Computed values

Q: What does PBEsol on HSE06 bands + SOC give for InAlPSb [Pmm2, no. 25] (at 1.5 GPa)?
A: The electron mobility averaged over all directions at room temperature is 1183 cm² V⁻¹ s⁻¹ and the hole mobility μ_h at room temperature (averaged over directions) is 513.7 cm² V⁻¹ s⁻¹.

Q: What does PBEsol on HSE06 bands + SOC give for ordered Sc₀.₅In₀.₅N [C2/m, no. 12] (-1.2% uniaxial strain along [001])?
A: The electron mobility averaged over all directions at room temperature is 219.3 cm² V⁻¹ s⁻¹, the μ_n (∥ stress, 300 K) is 143.2 cm² V⁻¹ s⁻¹ and the μ_n (⊥ stress, avg., 300 K) is 257.4 cm² V⁻¹ s⁻¹.